Q: What does GGA-PBEsol give for tetragonal Br4Rb2S (I4/mmm, tetragonal) (remark: doubtful: two programs disagree under PBEsol)?
A: The hole effective mass (harmonic mean over directions) is 5.768 m_0.

Q: What does PET-OMat-S (machine-learned potential) give for monoclinic Ge2IrNi (P2_1/m, monoclinic)?
A: The average volume per atom is 14.6 Å³/atom.

Q: What does PET-OMAD-S (machine-learned potential) give for Ca2MgTe3 (Immm)?
A: The bulk modulus K is 42 GPa.

Q: What does PET-OMAD-S (machine-learned potential) give for tetragonal GeMo3Si5 (I4mm, tetragonal)?
A: The average volume per atom is 13.5 Å³/atom.

Task: estimate the HSE06+D3 result for triclinic C4H12I6O4Ta2 (P-1, triclinic) (lattice parameters set to C4H12Br6O4Ta2 values).
Answer: calculated minimum direct energy gap 2.395 eV

Task: estimate the evGW0@r2SCAN result for monoclinic BrCl3GaNa (Cm, monoclinic) (-2.4% axial strain in the [010] direction).
Answer: calculated band gap 7.38 eV

Task: estimate the PBEsol+SOC result for CoAg (R-3m) (at 8 GPa).
Answer: magnetic moment 0.82 μ_B/atom

Task: estimate the PET-OMat-S (machine-learned potential) result for orthorhombic Ge3Pd2Sc2 (Cmcm, orthorhombic).
Answer: lowest ω_opt(Γ) (< 0 if imaginary) 36.72 cm-1

Q: What does GGA-PBEsol give for tetragonal AgSe8Y5 (I-4, tetragonal) ([001]–[100] shear strain: +3.38%)?
A: The calculated band gap is 1.38 eV.

Task: estimate the HSE06 hybrid DFT result for rhombohedral GaO3Sc (R3m, rhombohedral) (lattice parameters set to GaAlO3 values).
Answer: calculated minimum direct energy gap 4.950 eV

Q: What does PET-OMat-S (machine-learned potential) give for tetragonal GeLi2PbSe4 (I-42m, tetragonal)?
A: The ΔE_f is -0.74 eV/atom.

Task: estimate the r2SCAN meta-GGA result for orthorhombic O4S3Y4 (Amm2, orthorhombic).
Answer: CBM effective mass 0.37 m_0